{"formula": "amorphous indium gallium zinc oxide with an atomic ratio of In:Ga:Zn = 2:1:2", "case": "Zn atom (with a share of the trapped electrons; neighbours O at 1.88, 2.03 and 2.26 Å; nearest metal Zn at 2.45 Å; 1.56 Å from the defect) at an O vacancy (charge 0; the missing O was bonded to 1 In and 3 Zn; nearest metals Zn at 1.5 Å, Zn at 1.6 Å, In at 2.0 Å, Zn at 3.1 Å and Ga at 3.6 Å)", "xc": "r2SCAN", "remark": "such values missed their lab check; a learned potential made the glass; the sign means little, as η is near 1", "C_Q(⁶⁷Zn) [MHz]": -28.2, "ηQ": 0.88}
{"formula": "diamond cubic elemental silicon", "case": "substitutional Ru (Ru_{Si}), lowest-energy configuration for each charge state", "xc": "HSE06", "one third of the trace of the isotropic elastic dipole tensor, Tr(P)/3, in the 0 charge state (positive if the defect expands the lattice) [eV]": -1.8}
{"formula": "oxidation of the Ge–Ge bond in the Ge model cluster GeH2F-GeH3 by aqueous H2O2", "case": "stepwise oxidation mechanism, 3 additional explicit waters, etchant concentration 1 mol/L", "xc": "PBE0-D3(BJ)/SMD//B3LYP-D4", "remark": "this method missed its lab check; in ωB97M-V/SMD it lies below a neighboring minimum, so is no barrier from that side", "free energy of activation from the separated reactants to the first transition state at 25 °C (Ge–O bond formation with 2 hydrogen transfers) [kJ/mol]": 63.5}
{"formula": "beta-trisilicon tetranitride", "case": "complex of the N vacancy and a Si antisite on the N site (V_{N}–Si_{N}), charge +1, spin 1/2, on the N site with 3 Si at a mean 1.73 Å and the N site with 3 Si at a mean 1.74 Å, about C1 symmetry, nucleus: N with 3 Si at 1.74 to 1.79 Å, 4.32 Å from the atom with the most spin", "xc": "HSE06", "¹⁴N principal hyperfine coupling constant (smallest in magnitude) [MHz]": 18.5, "¹⁴N HFC principal value Aii (second largest in magnitude) [MHz]": 18.8, "largest-magnitude principal component of the nitrogen-14 hyperfine interaction [MHz]": 25.0, "core-polarization contribution to the ¹⁴N isotropic hyperfine coupling constant [MHz]": -1.51}